Simulation summary

Task: estimate the r2SCAN+rVV10 result for the point defect Ca_Nb in Nb₂O₅ (niobium pentoxide) in No. 12 (sublattice concentration 1/8) (remark: doubtful: it relaxed to a cell whose proportions differ from the given one's by over 8%).
Answer: total magnetic moment per cell 1 μ_B and maximum local spin moment 0.530 μ_B

Task: estimate the GW (G₀W₀@r2SCAN) result for MgLa2O4 in Cmce.
Answer: calculated largest energy gap near the Fermi level 4.944 eV and calculated E_gap (HOMO-LUMO) 4.944 eV

Q: What does HSEsol give for Ga₃NiY₃Si₂(101̄0) surface in No. 189 (11.8-Å-thick slab)?
A: The work function φ is 3.1 eV.

Q: What does r2SCAN meta-GGA give for the (11-20) surface of HfTi3As2P2 in P3m1 (8.9 Å film)?
A: The mean NN distance is 2.427 Å, the z_max − z_min of the slab's atomic positions is 7.582 Å and the shortest nearest-neighbor distance is 2.327 Å.

Task: estimate the GW (G₀W₀@r2SCAN) result for the neutral point defect K_Na in NaKS in No. 129 (24-atom supercell).
Answer: calculated largest energy gap near the Fermi level 4.478 eV and calculated E_gap (HOMO-LUMO) 4.478 eV

Task: estimate the vdW-DF-cx result for the (001) surface of TiTaSb in I4/mmm (7.1 Å film).
Answer: work function φ 3.4 eV

Task: estimate the r2SCAN meta-GGA result for Cu₄Pt(001) surface in No. 87 (3.7-Å-thick slab).
Answer: work function φ 4.9 eV

Task: estimate the HSE06 hybrid DFT result for Zr substituting for Ti in Ti6Al2N in Fm-3m (1 in 24) (remark: doubtful: the cells may differ in a second way, such as a distortion that only some of them made, so their differences needn't come from the stated change).
Answer: DOS within ~0.4 eV of EF 0.619 states/eV per atom